First-principles data

K4HgP2 [R-3m], (11-20) surface, 8.4 Å film by PBE0@PBE -> calculated energy gap 1.59 eV
intermetallic Cu5Al2 (0001) [No. 166], 14.3 Å thick layer by GGA-PBEsol -> work function 4.97 eV
intermetallic Ti2Co2In (100) [No. 127], 10.5 Å thick layer by HSE (remark: doubtful: it includes the strain energy of another functional's geometry) -> surface formation energy 1.97 J/m^2
As1 Sb1 Y2 (11-20) [No. 194], 6.2 Å thick layer by r²SCAN -> mean NN distance 2.850 Å, z_max − z_min of the slab's atomic positions 4.610 Å, minimum nearest-neighbour distance 2.766 Å
Ge1 K1 Te3 [No. 2] by HSE -> calculated energy gap 1.37 eV
silver molybdenum bromide Ag2MoBr6, neutral Mo_Ag defect in a sheet, simulation box of 36 atoms by r²SCAN -> vertical height h between the lowest and highest atoms 3.049 Å, average outward breathing displacement of the defect's nearest neighbours -0.233 Å, maximum host-atom displacement 0.274 Å
intermetallic ZrTa2Ir9 [No. 123], neutral V_Ir defect (site 2 of 4), simulation box of 24 atoms by r²SCAN -> average outward breathing displacement of the defect's nearest neighbours -0.021 Å, maximum host-atom displacement 0.063 Å
Be1 Cd1 P4 Si1 Sn1 [No. 82] by GGA-PBEsol -> aggregate shear-wave velocity VS 3.276 km/s, ΘD (elastic) 397.1 K
Sn3Ge5SeTe7 [P1], Sb substituting for Te (site 2 of 7), 1 in 14 by GGA-PBEsol -> calculated HOMO-LUMO energy gap ΔEHL 0.000 eV
intermetallic Ni3Cd4 [No. 139] by PET-OMat-S (machine-learned potential) -> volume per atom 16.1 Å³ per atom
plutonium tribromide (PuBr3) [No. 176] by r²SCAN -> magnetic moment 1.25 μ_B/atom
intermetallic TaPt2Pd (100) [No. 59], 13.6 Å thick layer by r²SCAN -> calculated energy gap 0.00 eV
sodium tin bromide Na2SnBr4 [No. 65] by GGA-PBEsol -> calculated maximum gap around the Fermi energy 2.518 eV, calculated HOMO-LUMO energy gap ΔEHL 2.518 eV
titanium vanadium oxide TiVO3 [No. 148], Co_Ti defect, substitution level 1/8 by r2SCAN+rVV10 (remark: doubtful: the run may have ended in a false, metastable or unconverged electronic or spin state) -> calculated maximum gap around the Fermi energy 0.380 eV, calculated HOMO-LUMO energy gap ΔEHL 0.000 eV
Au5Al [P-62m], (10-10) surface, 8.6 Å film by GGA-PBEsol -> surface formation energy 1.15 J/m^2
intermetallic FeCo3Pd2 (11-20) [No. 156], 7.8 Å thick layer by HSEsol -> magnetic moment 1.64 μ_B/atom